Calculated properties

ZrSnSSe3, two-dimensional crystal by PBEsol (remark: doubtful) -> work function 5.89 eV
WPtSe2Te2, two-dimensional crystal by r2SCAN (remark: doubtful) -> work function 4.71 eV
NpSO5, two-dimensional crystal by PBEsol (remark: doubtful) -> work function 6.30 eV
TaS2, sheet, -1.2% uniaxial strain in its plane, at right angles to a shortest lattice vector by WC -> work function 6.04 eV
TiSnTeS3, two-dimensional crystal by HSE06 (remark: doubtful) -> work function 5.69 eV
ReMoS4, two-dimensional crystal by LDA -> work function 4.65 eV
SnGeBi4Se8, two-dimensional crystal, under an in-plane biaxial strain of +2% by HSE06+D3(BJ) (remark: doubtful) -> work function 6.11 eV
OsReO6, sheet, +1.6% biaxial strain in its plane by PBEsol (remark: doubtful) -> work function 6.10 eV
GeSeTe, two-dimensional crystal, under an in-plane biaxial strain of -1% by SOGGA (remark: doubtful) -> work function 4.90 eV
TiSSe, two-dimensional crystal, uniaxial strain εyy = +4%, y in-plane and ⊥ shortest lattice vector by HSE06 -> work function 5.36 eV
ZrSnTeS3, two-dimensional crystal by LDA (remark: doubtful) -> work function 5.90 eV
molybdenum(IV) telluride, two-dimensional crystal, under an in-plane biaxial strain of +1.6% by mBEEF -> work function 4.94 eV
TaSSe, two-dimensional crystal by LDA (remark: doubtful) -> work function 5.93 eV
ReSeTe, two-dimensional crystal by r²SCAN+rVV10 -> work function 4.45 eV
TaWS2Se2, two-dimensional crystal by MVS (remark: doubtful) -> work function 6.00 eV
Mo3S4Se2, sheet by PBEsol -> work function 5.21 eV
MgC12, two-dimensional crystal by PBEsol -> work function 3.44 eV
zinc indium selenide, two-dimensional crystal by r2SCAN (remark: doubtful) -> work function 6.51 eV
GeInGaTe4, sheet, on the lattice of GeBiGaTe4 by r2SCAN (remark: doubtful) -> work function 5.32 eV
NbMoS4, two-dimensional crystal, under an in-plane biaxial strain of +1% by LDA -> work function 6.31 eV
W3ZrS7Se, sheet by SCAN (remark: doubtful) -> work function 5.96 eV
copper dichloride, two-dimensional crystal, uniaxial strain εyy = +1.2%, y in-plane and ⊥ shortest lattice vector by LDA (remark: doubtful) -> work function 6.76 eV
niobium(IV) sulfide, two-dimensional crystal, uniaxial strain εyy = -1%, y in-plane and ⊥ shortest lattice vector by r2SCAN -> work function 5.40 eV
AgF, sheet by PBEsol -> work function 7.40 eV